When interstitial S in CoAl (Pm-3m) (most stable site, S next to 4 Co and 2 Al) is calculated with DFT-r2SCAN (remark: run without spin, though r2SCAN would give the crystal moments), the shortest S-Co interatomic distance is 2.00 angstrom, the shortest S-Al interatomic distance is 2.06 angstrom and the separation of the sulfur atom from the closest ideal S-neighboring aluminum lattice site is 1.50 angstrom.